Simulation summary

| Formula | Symmetry | Theory | Volume [Å³/atom] |
|---|---|---|---|
| Ta₂RhRu | No. 123 | HSE06 | 15.7 |
| GaSc₃N₄ | No. 166 | r²SCAN | 10.9 |